1. V₃W₅ [Im-3m, cubic], biaxial ε∥ = -0.75%, (110) plane: DFT (r2SCAN) density of states within about 0.2 eV of the Fermi level 0.541 states/eV per atom, energy relative to the unstrained cell 2.246 meV/atom, mean in-plane stress, positive in tension -3.213 GPa
2. Sn2S2SeTe [P3m1]: r2SCAN+rVV10+SOC density of states within about 0.2 eV of the Fermi level 0.197 states/eV per atom
3. SbRh₃ [Pm-3m, cubic], biaxial ε∥ = +2.4%, (001) plane: OFR2 density of states within about 0.2 eV of the Fermi level 0.591 states/eV per atom, mean Fermi velocity 3.207 10⁵ m/s, energy relative to the unstrained cell 16.81 meV/atom, mean in-plane stress, positive in tension 7.508 GPa
4. TaIrPtNi [I-4m2, tetragonal]: PBEsol+SOC density of states within about 0.2 eV of the Fermi level 0.766 states/eV per atom